Simulation summary

## spinel CaY2S4
HSE06 results
computed smallest direct gap: 3.53 eV

## Mn2O3 [C2/c]
r²SCAN+U results
computed smallest direct gap: 1.15 eV
lab value: Mn2O3 (ζ, perovskite, P-1): band gap 0.45 eV (direct)

## C3H2S3 [P1]
HSE06 results
computed smallest direct gap: 2.46 eV

## RbOCN [P4mm]
HSE06 results
computed smallest direct gap: 5.76 eV

## Tl2Ag2HfSe4 [P42/nnm]
HSE06 results
computed smallest direct gap: 2.55 eV

## CsWOF5 [P1]
HSE06+D3 results
computed smallest direct gap: 6.16 eV
calculated density: 4.90 g cm⁻³

## KOsO2(OH)2 [C2221]
r²SCAN results
computed smallest direct gap: 0.45 eV

## Li2LuYO4 [P21]
HSE06 results
computed smallest direct gap: 6.04 eV
calculated density: 6.63 g cm⁻³
energy relative to competing phases: 44 meV/atom

## ZnBe4O5 [I-4]
HSE06 results
computed smallest direct gap: 6.89 eV

## BiAlO3 [Cm]
HSE06 results
computed smallest direct gap: 3.68 eV

## Cs2NaTlF6 [Fm-3m]
HSE06 results
computed smallest direct gap: 5.70 eV
calculated density: 5.39 g cm⁻³
energy relative to competing phases: -34 meV/atom

## LiCaAgC4 [Cm]
HSE06 results
computed smallest direct gap: 3.30 eV